| crystal | symmetry | method | result |
|---|---|---|---|
| Ba6AuAs2P | P21/c | r2SCAN+rVV10 | Ba 5p orbital occupancy per atom 6.0; barycentre of the filled part of the Ba 5p band referenced to the valence band edge E_v -14.26 eV; Au 5d orbital occupancy per atom 9.8; barycentre of the filled part of the Au 5d band referenced to the valence band edge E_v -4.80 eV; As 4s orbital occupancy per atom 1.8; barycentre of the filled part of the As 4s band referenced to the valence band edge E_v -9.82 eV |
| monoclinic Sc4Bi2SbTe | P2/m | r2SCAN+rVV10 | Te 5p orbital occupancy per atom 4.7; band center ε_5p − E_F of occupied Te states -4.39 eV |
| Sc3PdGa2 | P4/mmm | r2SCAN meta-GGA | B_0 95 GPa |
| Ag2GeTe3 | Cc | r2SCAN+rVV10 | barycentre of the filled part of the Te 5s band referenced to the valence band edge E_v -11.44 eV; Te 5p orbital occupancy per atom 4.4; barycentre of the filled part of the Te 5p band referenced to the valence band edge E_v -2.91 eV |
| Rb5Li6B11O22 | C2 | r2SCAN meta-GGA | average electron effective mass 0.65 m0 |
| tetragonal CoNi2Zn4 | I4/mmm | r2SCAN meta-GGA | Co 3d orbital occupancy per atom 8.2; band center ε_3d − E_F of occupied Co states -1.60 eV; Ni 3d orbital occupancy per atom 9.1; band center ε_3d − E_F of occupied Ni states -1.80 eV; Zn 3d orbital occupancy per atom 10; band center ε_3d − E_F of occupied Zn states -7.30 eV |
| monoclinic C6H4CsNO3 | P2_1/c | r2SCAN+rVV10 | electric field gradient V_zz at Cs -6.96 ×10²¹ V/m²; cesium electric field gradient (EFG) asymmetry parameter 0.72; magnitude of the Cs quadrupole coupling constant 0.577 MHz; frequency of the uppermost Cs NQR line 0.117 MHz; electric field gradient V_zz at N -3.62 ×10²¹ V/m²; nitrogen electric field gradient (EFG) asymmetry parameter 0.79 |
| tetragonal Rh2MnGe | P4/mmm | r2SCAN meta-GGA | electric field gradient V_zz at Rh -4.99 ×10²¹ V/m²; rhodium electric field gradient (EFG) asymmetry parameter 0.57; electric field gradient V_zz at Mn -3.21 ×10²¹ V/m²; manganese electric field gradient (EFG) asymmetry parameter 0.00; magnitude of the Mn quadrupole coupling constant 25.6 MHz; frequency of the uppermost Mn NQR line 7.68 MHz |
| trigonal Ac6MnGe2S14 | P3 | r2SCAN+rVV10 | energy above hull (E_hull) 0.0 meV atom⁻¹; E_coh 5.33 eV atom⁻¹; mass density 5.73 g/cm^3; formation energy per atom including spin-orbit coupling -1.945 eV atom⁻¹ |
| monoclinic YZnInTe3 | P2_1/m | r2SCAN+rVV10 | b-axis electron effective mass 0.17 m0; conduction-band effective mass at 3° from the c axis 0.19 m0; m_e* at 3° from the (100) plane normal 4.4 m0 |
| Hf2Pd3Au | P4mm | r2SCAN meta-GGA | mean Bader effective charge Q_B of Hf 1.82 e; mean Bader effective charge Q_B of Pd -0.88 e; mean Bader effective charge Q_B of Au -0.99 e |
| hexagonal CsRbNaAs | P6_3mc | r2SCAN+rVV10 | energy above hull (E_hull) 7 meV atom⁻¹; E_coh 1.93 eV atom⁻¹; mass density 3.54 g/cm^3 |
| Rb2UCl5 | Pnma | r2SCAN+U | VB1–VB2 splitting in the spin channel of the VBM 0.00 eV; absolute energy difference between the majority- and minority-spin VBMs 2.98 eV |
| monoclinic La2PdS3 | C2/c | r2SCAN+rVV10 | m* of holes at 4° from the c-axis 0.34 m0; m_h* along b 2.3 m0; effective hole mass along a direction tilted 4° from the normal to the b–c plane 5.2 m0 |
| rhombohedral AgTi4Se8 | R-3m | r2SCAN meta-GGA | single-crystal elastic constant C11 109 GPa; single-crystal elastic constant C12 26.4 GPa; single-crystal elastic constant C13 17.8 GPa; single-crystal elastic constant C33 40.7 GPa; single-crystal elastic constant C44 4.2 GPa; single-crystal elastic constant C14 -1.7 GPa |
| orthorhombic HfPdAu2 | Pmmn | r2SCAN meta-GGA | magnitude of the Pd quadrupole coupling constant 118 MHz; frequency of the uppermost Pd NQR line 31.3 MHz |